First-principles data

compound & symmetry & functional & average volume per atom [Å³ per atom] \\
\hline
InAl2P3 & Imm2 & r2SCANh & 22.0 \\